Calculated properties

[PBEsol, with HSE06's band energies] hexagonal potassium lithium telluride KLiTe (#187), carriers: holes: ρ_acoustic/ρ_total for holes = 5 %, valence-band DOS mass m*_DOS based on HSE06 band energies = 1.03 m_0